Computed values

tetragonal InGaAl₂N₄ (I-4, no. 82), +1.5% biaxial strain parallel to (001)
functional: CHGNet 0.3.0 (machine-learned potential)
atomic volume: 12.2 Å³/atom

Mn2B2Si (Cmmm), -2.4% biaxial strain in the (001) plane
functional: r2SCAN+rVV10
atomic volume: 8.0 Å³/atom

monoclinic PtSnSe₄ (C2/m, no. 12)
functional: optPBE-vdW
atomic volume: 25.5 Å³/atom

monoclinic Co₂P₂SeS (P2₁, no. 4)
functional: GGA-PBEsol
modulus of rigidity (Hill average): 127.8 GPa
polycrystalline Young's modulus (Hill): 305.8 GPa
highest phonon frequency at q = 0 for the cell used in the calculation: 439.0 cm-1
excess enthalpy over a mechanical mixture of P213 CoPS and P213 CoPSe: 15.81 meV per atom
ν (Hill average): 0.197
speed of sound (longitudinal, polycrystalline): 7.501 km s⁻¹